Formula  Symmetry  Method  Hole effective mass (harmonic mean over directions) [mₑ]  Median optical transition energy [eV]
LaLuW3O12  Cc, no. 9  BEEF-vdW  5.300  7.805